Simulation summary

When an orthorhombic Sr<sub>3</sub>GeO(0 0 1) slab (Pnma) (film thickness 3.5 Å) is calculated with HSE06, the ionization energy is 2.66 eV.
When a two-dimensional (2D) nanosheet of monoclinic ordered In<sub>0.625</sub>Ga<sub>0.375</sub>Te<sub>0.5</sub>Se<sub>0.5</sub> (Cm) (2 monolayers) is calculated with rVV10 (remark: doubtful), the ionization energy is 5.22 eV.
We ran r2SCAN on a (110) film of K2CuO2 (about 11 Å thick (on the ordered crystal's own axes), with Hg for the outermost Cu) and found that its ionization energy is 3.88 eV.
We ran r2SCAN on the (11-20) surface of Ga3AlP2Sb2 (R3m) (4.1 Å film) and found that its ionization energy is 5.54 eV.
We ran HISS on a (1 0 0) slab of monoclinic ZrHgS<sub>2</sub> (zirconium mercury sulfide) (C2/c) (film thickness 6.2 Å) and found that its ionization energy is 5.97 eV.
When a (10-10) slab of hexagonal CsVI<sub>3</sub> (cesium vanadium iodide) (P6<sub>3</sub>/mmc) (film thickness 13.8 Å) is calculated with mBEEF (remark: not the ground state), the ionization energy is 4.21 eV.
We ran HSE06 on a tetragonal ordered TlBr<sub>0.8</sub>I<sub>0.2</sub>(1 1 0) slab (I4/mmm) (film thickness 6.6 Å) and found that its ionization energy is 5.63 eV.
When the (010) surface of Sc2Te3 (P21/m) (8.1 Å film) is calculated with WC, the ionization energy is 5.48 eV.
We ran HSE06 on a neutral Br vacancy (VBr) in a sheet of BiSeBr (simulation box of 36 atoms) (remark: doubtful) and found that its ionization energy is 5.35 eV.
When the (010) surface of CuInSTe (Cc) (12.4 Å film) is calculated with HSE03, the ionization energy is 5.41 eV.
When the (11-20) surface of LaOH (R-3m) (10.0 Å film) is calculated with HISS, the ionization energy is 4.94 eV.
When a (0 1 0) slab of orthorhombic SrCa<sub>2</sub>Te<sub>3</sub> (strontium calcium telluride) (Immm) (film thickness 6.4 Å) is calculated with r2SCAN, the ionization energy is 4.99 eV.
We ran HSE06 on a (1 1 0) slab of orthorhombic CaInBr<sub>3</sub> (calcium indium bromide) (Cmcm) (film thickness 8.0 Å) and found that its ionization energy is 6.42 eV.
We ran PBEsol on a pyrite-type PbO<sub>2</sub>(0 0 1) slab (film thickness 5.4 Å) and found that its ionization energy is 7.48 eV.
We ran LDA on a trigonal Pb<sub>2</sub>SnSSe<sub>2</sub>(11-20) slab (P-3m1) (film thickness 8.5 Å) and found that its ionization energy is 4.58 eV.
We ran r2SCAN on the (110) surface of PbHfO3 (C2/m) (3.7 Å film) and found that its ionization energy is 5.74 eV.
When a monoclinic Ba<sub>2</sub>PdPH(1 0 0) slab (P2<sub>1</sub>/m) (film thickness 13.0 Å) is calculated with AM05, the ionization energy is 0.70 eV.
We ran r2SCAN+D3(BJ)-ATM on a monoclinic ordered LiBr<sub>0.5</sub>I<sub>0.5</sub>(0 1 0) slab (Cm) (film thickness 10.8 Å) and found that its ionization energy is 6.87 eV.
When a (10-10) slab of trigonal MgPb<sub>2</sub>Se<sub>3</sub> (magnesium lead selenide) (P-3m1) (film thickness 10.8 Å) is calculated with HSE12, the ionization energy is 4.90 eV.
When the (010) surface of In2GaAlSe6 (C2/c) (8.2 Å film) is calculated with HSEsol, the ionization energy is 6.29 eV.
We ran HSE06 on the (11-20) surface of In5NP4 (R3m) (4.0 Å film) and found that its ionization energy is 5.96 eV.
We ran r2SCAN on a (100)-oriented film of CaAl<sub>2</sub>Se<sub>4</sub> (calcium aluminum selenide) (≈7-Å-thick layer with the outermost Se substituted by Te, indices in the ordered crystal's lattice basis) and found that its ionization energy is 6.17 eV.
We ran PBEsol on the (010) surface of GdSeO3Cl (Pnma) (7.0 Å film) and found that its ionization energy is 7.21 eV.
We ran r2SCAN on a (100)-oriented film of K<sub>2</sub>NaNbSe<sub>4</sub> (potassium sodium niobium selenide) (~12 Å thick, indexed on the ordered crystal's axes) and found that its ionization energy is 5.92 eV.